Calculated properties

compound & system & functional & remark & electron energy at the peak of the ionization cross section [eV] \\
\hline
gaseous CBr2I & name: dibromoiodomethyl radical & binary-encounter-Bethe (BEB) theory on G0W0 levels//ωB97X-D3(BJ) & not checked against measurements & 60 \\